hybrid DFT (HSE06) gives ordered Ta<sub>0.5</sub>Nb<sub>0.5</sub> in Fd-3m a lowest Γ-point phonon frequency excluding acoustic modes (imaginary reported as negative) of 148.4 cm-1. optPBE-vdW predicts that rock-salt gallium monotelluride in Fm-3m (+0.75% (001) biaxial strain) has a lowest Γ-point phonon frequency excluding acoustic modes (imaginary reported as negative) of 53.83 cm-1.